Computed values

When gaseous InBr3(PMe3)⁻ (doublet, anion of: tribromo(trimethylphosphine)indium) is calculated with ωB97X-D3(BJ), the center-to-ligand In-Br separation is 2.696 angstrom, the d(In–P) is 2.629 angstrom, the Br–In–Br interatomic angle is 118 deg, the minimum bond angle θ(Br–In–P) is 82 deg and the largest Br–In–P bond angle is 83 deg.
We ran RPBE//rev-vdW-DF2 on the reaction NH3* → NH2* + H* on Ru(0001) precovered with 1.3 (Cp) per nm² (1.59 nm² cell) (remark: any barrier to entering the layer is left out) and found that its E_a,app (from the gas-phase reactant) is 0.83 eV.